Simulation summary

r²SCAN with semicore states predicts that the 105 O atoms in amorphous multicomponent oxide with In, Ga and Zn cations in a mole ratio of 10:1:1 (defect-free, quenched sample 6) (remark: such values missed their lab check; a learned potential made the glass) has a mean absolute C_Q(¹⁷O) (all sites) of 3.05 MHz, an average magnitude of C_Q(¹⁷O) for the 36 O atoms bonded to 3 metals of 4.27 MHz and an average magnitude of C_Q(¹⁷O) for the 69 O atoms bonded to 4 metals of 2.42 MHz.

LAK on r²SCAN geometries predicts that a-InGaZnO4 obtained at a quenching rate of 3 K ps⁻¹ (defect-free) (remark: such values missed their lab check; a learned potential made the glass) has a mean absolute ¹⁷O quadrupolar coupling constant C_Q averaged over 8 quenched samples of 3.41 MHz, a smallest site-averaged ¹⁷O C_Q magnitude among 8 quenched models of 3.12 MHz, an average magnitude of the ¹⁷O quadrupole coupling constant C_Q, highest of 8 melt-quenched structures of 3.59 MHz, a 1σ quench-to-quench scatter of the mean absolute C_Q of ¹⁷O (8 quenched samples) of 0.14 MHz, a mean size of the quadrupole coupling C_Q of ⁶⁷Zn, mean over 8 quenched samples of 22.0 MHz and a mean size of the quadrupole coupling C_Q of ⁶⁷Zn, lowest of 8 quenched samples of 20.9 MHz.

HSE06 on r²SCAN geometries predicts that amorphous In-Ga oxide (In:Ga = 2:1) (defect-free) (remark: such values missed their lab check; a learned potential made the glass) has a mean absolute ¹⁷O quadrupolar coupling constant C_Q averaged over 8 quenched samples of 3.72 MHz, a smallest site-averaged ¹⁷O C_Q magnitude among 8 quenched models of 3.53 MHz, an average magnitude of the ¹⁷O quadrupole coupling constant C_Q, highest of 8 melt-quenched structures of 4.07 MHz, a 1σ quench-to-quench scatter of the mean absolute C_Q of ¹⁷O (8 quenched samples) of 0.21 MHz, a gallium-71 mean absolute C_Q (average of 8 quenched samples) of 18.2 MHz and an average magnitude of the ⁷¹Ga quadrupole coupling constant C_Q, minimum of 8 quenched samples of 15.5 MHz.

LAK on r²SCAN geometries predicts that the 84 O atoms in amorphous In-Ga-Zn oxide (In:Ga:Zn = 1:1:4) (defect-free, quenched sample 6) (remark: such values missed their lab check; a learned potential made the glass) has a mean absolute C_Q(¹⁷O) (all sites) of 2.84 MHz, an average magnitude of C_Q(¹⁷O) for the 25 O atoms bonded to 3 metals of 4.12 MHz and an average magnitude of C_Q(¹⁷O) for the 59 O atoms bonded to 4 metals of 2.29 MHz.

LAK on r²SCAN geometries predicts that amorphous In2O3 (defect-free) (remark: such values missed their lab check; a learned potential made the glass) has a mean absolute ¹⁷O quadrupolar coupling constant C_Q averaged over 7 quenched samples of 2.85 MHz, a smallest site-averaged ¹⁷O C_Q magnitude among 7 quenched models of 2.71 MHz, an average magnitude of the ¹⁷O quadrupole coupling constant C_Q, highest of 7 melt-quenched structures of 3.07 MHz and a 1σ quench-to-quench scatter of the mean absolute C_Q of ¹⁷O (7 quenched samples) of 0.12 MHz.

r²SCAN with semicore states predicts that the 98 O atoms in amorphous multicomponent oxide with In, Ga and Zn cations in a mole ratio of 3:1:1 (defect-free, quenched sample 7) (remark: such values missed their lab check; a learned potential made the glass) has a mean absolute C_Q(¹⁷O) (all sites) of 3.32 MHz, an average magnitude of C_Q(¹⁷O) for the 35 O atoms bonded to 3 metals of 4.84 MHz and an average magnitude of C_Q(¹⁷O) for the 62 O atoms bonded to 4 metals of 2.49 MHz.

r²SCAN with semicore states predicts that the 84 O atoms in amorphous multicomponent oxide with In, Ga and Zn cations in a mole ratio of 1:3:6 (defect-free, quenched sample 5) (remark: such values missed their lab check; a learned potential made the glass) has a mean absolute C_Q(¹⁷O) (all sites) of 3.36 MHz, an average magnitude of C_Q(¹⁷O) for the 32 O atoms bonded to 3 metals of 4.60 MHz and an average magnitude of C_Q(¹⁷O) for the 51 O atoms bonded to 4 metals of 2.63 MHz.